When SbO$_2$At (space group Cmcm) is calculated with rVV10, the electronic DOS in a window of about ±0.2 eV centered on the Fermi energy is 0.510 states/eV per atom.

When Mn$_2$CoZn (space group P4mm) (+1.5% biaxial strain in the (100) plane) is calculated with hybrid DFT (HSE06), the electronic DOS in a window of about ±0.2 eV centered on the Fermi energy is 0.372 states/eV per atom, the spin polarisation near the Fermi level is -32.56 %, the highest spin moment of any atom is 4.499 μ_B, the ΔE vs. the undeformed cell is 2.716 meV atom⁻¹ and the mean in-plane stress σ$_∥$ (positive = tensile) is 1.652 GPa.

When TaRuCo (space group P6$_3$/mmc) (+3% uniaxial strain along [0001], other dimensions held) is calculated with DFT (PBEsol), the electronic DOS in a window of about ±0.2 eV centered on the Fermi energy is 0.671 states/eV per atom, the ΔE vs. the undeformed cell is 16.99 meV atom⁻¹ and the uniaxial stress σ (positive in tension) is 12.96 GPa.

When Zr2Rh3Si (space group R-3m) is calculated with DFT (LDA), the electronic DOS in a window of about ±0.2 eV centered on the Fermi energy is 0.687 states/eV per atom.

When WRh (space group Pmma) (-1.2% biaxial strain in the (010) plane) is calculated with hybrid DFT (HSE06), the electronic DOS in a window of about ±0.2 eV centered on the Fermi energy is 0.543 states/eV per atom, the mean Fermi velocity ⟨v$_F$⟩ is 6.187 10⁵ m/s and the mean in-plane stress σ$_∥$ (positive = tensile) is -8.496 GPa.

We ran DFT (PBEsol) on TaRhNi$_2$ (space group P4/mmm) and found that its electronic DOS in a window of about ±0.2 eV centered on the Fermi energy is 0.361 states/eV per atom, its mean Fermi velocity ⟨v$_F$⟩ is 2.503 10⁵ m/s, its Hill-averaged shear modulus G$_H$ is 126.3 GPa, its VRH-averaged elastic modulus E is 326.0 GPa, its C$_{11}$ is 391.9 GPa and its C$_{12}$ is 217.8 GPa.

We ran HISS on ZrOsGe (space group P-62m) and found that its electronic DOS in a window of about ±0.2 eV centered on the Fermi energy is 0.372 states/eV per atom.

We ran DFT (r2SCAN) on TaZn$_2$Al (space group P4/mmm) and found that its electronic DOS in a window of about ±0.2 eV centered on the Fermi energy is 0.214 states/eV per atom.

When Ni5SbTe2 (space group I4/mmm) is calculated with hybrid DFT (HSE06), the electronic DOS in a window of about ±0.2 eV centered on the Fermi energy is 0.377 states/eV per atom.

When Nb4InB2P (space group P-6m2) is calculated with hybrid DFT (HSE06), the electronic DOS in a window of about ±0.2 eV centered on the Fermi energy is 0.176 states/eV per atom.

We ran DFT (r2SCAN) on NbSiAs (space group P4/nmm) (-2% biaxial strain in the (110) plane) and found that its electronic DOS in a window of about ±0.2 eV centered on the Fermi energy is 0.180 states/eV per atom, its direction-averaged Drude plasma frequency is 2.369 eV, its ρ × λ (directional average) is 42.66 10⁻¹⁶ Ω m², its ΔE vs. the undeformed cell is 16.94 meV atom⁻¹ and its mean in-plane stress σ$_∥$ (positive = tensile) is -8.760 GPa.

We ran HISS on Cd$_4$SnS$_5$ (space group I4/mmm) and found that its electronic DOS in a window of about ±0.2 eV centered on the Fermi energy is 0.054 states/eV per atom.

When SrLuZn$_2$Si$_2$ (space group P-3m1) is calculated with DFT (LDA), the electronic DOS in a window of about ±0.2 eV centered on the Fermi energy is 0.503 states/eV per atom.

When Cu3Sn2 (space group C2/m) is calculated with DFT (r2SCAN), the electronic DOS in a window of about ±0.2 eV centered on the Fermi energy is 0.297 states/eV per atom, the direction-averaged Drude plasma frequency is 7.715 eV and the ρ × λ (directional average) is 9.886 10⁻¹⁶ Ω m².

We ran hybrid DFT (HSE06) on Ba$_2$RuRhSi$_2$ (space group P-4m2) (remark: doubtful: it relaxed to a cell whose proportions differ from the given one's by over 8%) and found that its electronic DOS in a window of about ±0.2 eV centered on the Fermi energy is 0.642 states/eV per atom, its Hill-averaged shear modulus G$_H$ is 20.57 GPa, its VRH-averaged elastic modulus E is 50.46 GPa, its C$_{11}$ is 136.3 GPa, its C$_{12}$ is 32.90 GPa and its C$_{13}$ is 8.57 GPa.

We ran DFT (r2SCAN) on W3VSi4 (space group Pmmm) and found that its electronic DOS in a window of about ±0.2 eV centered on the Fermi energy is 0.589 states/eV per atom.

When Hf$_2$TaCN (space group R3m) (on the lattice of Hf2ZrCN) is calculated with optB86b-vdW, the electronic DOS in a window of about ±0.2 eV centered on the Fermi energy is 0.244 states/eV per atom.

When PtCoSi (space group F-43m) (on the lattice of PtPdSi) is calculated with DFT (r2SCAN), the electronic DOS in a window of about ±0.2 eV centered on the Fermi energy is 0.527 states/eV per atom, the mean Fermi velocity ⟨v$_F$⟩ is 5.449 10⁵ m/s, the spin polarisation near the Fermi level is -48.76 %, the highest spin moment of any atom is 0.667 μ_B, the direction-averaged Drude plasma frequency is 5.611 eV and the ρ × λ (directional average) is 10.35 10⁻¹⁶ Ω m².

We ran DFT (r2SCAN) on Mg3PdAl3Ge2 (space group P-62m) and found that its electronic DOS in a window of about ±0.2 eV centered on the Fermi energy is 0.181 states/eV per atom.

We ran r²SCAN+D4 on In$_2$Ga$_2$Sb$_3$As (space group P3m1) and found that its electronic DOS in a window of about ±0.2 eV centered on the Fermi energy is 0.057 states/eV per atom.

We ran HSE12s on CdI2-type NiTe$_2$ and found that its electronic DOS in a window of about ±0.2 eV centered on the Fermi energy is 0.424 states/eV per atom and its mean Fermi velocity ⟨v$_F$⟩ is 6.200 10⁵ m/s.

When MgSc$_2$Ir (space group Fm-3m) is calculated with AM05+SOC, the electronic DOS in a window of about ±0.2 eV centered on the Fermi energy is 0.768 states/eV per atom and the mean Fermi velocity ⟨v$_F$⟩ is 2.684 10⁵ m/s.

When Zr$_2$AuAl$_2$ (space group P4/mbm) is calculated with HISS, the electronic DOS in a window of about ±0.2 eV centered on the Fermi energy is 0.210 states/eV per atom.

When NbS$_2$ (space group R-3m) (-1.5% biaxial strain in the (0001) plane) is calculated with r²SCAN+D3(BJ), the electronic DOS in a window of about ±0.2 eV centered on the Fermi energy is 0.556 states/eV per atom, the mean Fermi velocity ⟨v$_F$⟩ is 4.664 10⁵ m/s, the ΔE vs. the undeformed cell is 5.353 meV atom⁻¹ and the mean in-plane stress σ$_∥$ (positive = tensile) is -2.985 GPa.